DFT results

| Compound | System | Method | Remark | Shortest bond from adsorbate Cl to surface Au [Å] |
|---|---|---|---|---|
| atomic chlorine adsorbed on the clean (111) facet of Au | coverage 0.86 per nm² | r2SCAN+rVV10 | the real surface's reconstruction is left out | 2.64 |